First-principles data

Compound  Symmetry  Method  Remark  Formation energy [eV/atom]  measured
orthorhombic AlNiPtCo  Pmmm  PBE  doubtful: it includes the strain energy of another functional's geometry  -0.43  -
rock-salt rubidium bromide  -  PBEsol  -  -1.87  formation enthalpy = -93.5 kcal/mol (298 K)
cubic PtV6Si  Pm-3  PET-OMat-S (machine-learned potential)  -  -0.46  -
orthorhombic scandium orthotantalate (ScTaO4)  Cmc2_1  SevenNet-l3i5 (machine-learned potential)  -  -3.07  -
tetragonal NiPdGe  P4/nmm  WC  doubtful: it includes the strain energy of another functional's geometry  -0.50  -
CoPd2Ni3  C2  MACE-MPA-0 (machine-learned potential)  -  0.08  -
trigonal TiSi3C4  P3m1  TPSS  doubtful: it includes the strain energy of another functional's geometry  -0.26  -
monoclinic AlIn6Sb2As5  Cm  LDA  doubtful: it includes the strain energy of another functional's geometry  -0.18  -